Calculated properties

Formula	Space group	Case	Functional	Result
YCoGe	Pnma	(101) surface plane	r2SCAN	work function 2.98 eV
YZr3N4	Pm-3m	(100) surface plane	RPBE	adsorption energy of N by RPBE 0.40 eV